DFT results

non-crystalline In–Ga–Zn oxide with [In]:[Ga]:[Zn] = 2:1:1, In atom (neighbours O at 2.08, 2.10, 2.12 and 2.14 Å; nearest metal Ga at 2.99 Å; 1.84 Å from the defect) at an O vacancy with one H 3.4 Å away (charge 0; as H on metal; the missing O was bonded to 3 In and 1 Zn; the metals nearest to the vacant site are Ga at 1.7 Å, In at 1.8 Å, In at 2.3 Å, Zn at 2.9 Å and In at 3.6 Å)
functional: r2SCAN
remark: not checked against measurements; a learned potential made the glass; this method's Ga and In couplings were 30 to 70% too small in two measured radicals; the isotropic part lacks core polarization; this form is never the stable one in HSE06
isotropic ¹¹⁵In hyperfine coupling: 529 MHz
principal ¹¹⁵In hyperfine value (smallest in size): 504 MHz
principal ¹¹⁵In hyperfine value (middle in size): 506 MHz
principal ¹¹⁵In hyperfine value (largest in size): 577 MHz

non-crystalline InGaZnO4, In atom (neighbours O at 2.13, 2.14 and 2.32 Å; nearest metal Zn at 2.88 Å; 2.36 Å from the defect) with the most spin in its sphere at an O vacancy holding one H (charge 0; as H on metal; the missing O was bonded to 3 In and 1 Zn; nearest metals Zn at 1.8 Å, In at 2.2 Å, In at 2.4 Å, In at 2.4 Å and Ga at 3.7 Å)
functional: HSE06 on r2SCAN geometries
remark: not checked against measurements; a learned potential made the glass; it may ionize in a larger cell; this method's Ga and In couplings were 30 to 70% too small in two measured radicals; the isotropic part lacks core polarization; this form is never the stable one in HSE06
isotropic ¹¹⁵In hyperfine coupling: 6780 MHz
principal ¹¹⁵In hyperfine value (smallest in size): 6718 MHz
principal ¹¹⁵In hyperfine value (middle in size): 6721 MHz
principal ¹¹⁵In hyperfine value (largest in size): 6901 MHz